At the DFT-r2SCAN level, Nb2ZrN(100) [#129] (thickness t = 8.2 Å) shows an electron work function of 3.3 eV.
According to DFT-PBEsol, Ba2GeBi2(010) [#12] (thickness t = 9.2 Å) (remark: doubtful) has an electron work function of 3.2 eV.
At the HISS level, Ag2Pd(001) [#62] (thickness t = 13.6 Å) (remark: doubtful) shows an electron work function of 4.5 eV.
At the r2SCAN-L level, a sheet of Ta2W3S10 [Cm] (1 layer) shows an electron work function of 5.7 eV.
At the DFT-PBEsol level, Co5Fe(10-10) [#164] (thickness t = 6.8 Å) (remark: doubtful: the cells may differ in a second way, such as a distortion that only some of them made, so their differences needn't come from the stated change) shows an electron work function of 4.9 eV.
According to DFT-PBEsol, Mn2LaSiN(100) [#63] (thickness t = 7.6 Å) (remark: not the ground state) has an electron work function of 3.6 eV.
At the DFT-PBEsol level, PtRh3Mn(010) [#11] (thickness t = 7.6 Å) (remark: not the ground state) shows an electron work function of 5.1 eV.
According to DFT-HSE06, Ir5VNb4(110) [#123] (thickness t = 6.0 Å) has an electron work function of 4.6 eV.
At the DFT-r2SCAN level, the (001) surface of Hf2Au8Zn [Immm] (12.7 Å film) shows an electron work function of 4.3 eV.
According to DFT-r2SCAN, the (110) surface of Cs2TcBr6 [Fm-3m] (14.8 Å film) has an electron work function of 5.5 eV.
According to HSE03, a sheet of NiNb2S4Se2 [C2/m] (1 layer) has an electron work function of 5.6 eV.
According to r2SCAN+rVV10, AlNiRuNb(100) [#119] (thickness t = 4.0 Å) has an electron work function of 4.0 eV.
According to DFT (LDA), a two-dimensional crystal of Mo2ZrSe4Te2 [#8] (2-layer-thick film) (remark: doubtful) has an electron work function of 5.2 eV.
According to DFT-r2SCAN, WV6O12(10-11) [#148] (thickness t = 11.2 Å) has an electron work function of 4.3 eV.
At the DFT-r2SCAN level, AlNb4SiC2(11-20) [#187] (thickness t = 6.3 Å) shows an electron work function of 3.8 eV.
According to DFT-PBEsol, ZnCoY2(110) [#225] (thickness t = 12.0 Å) has an electron work function of 3.3 eV.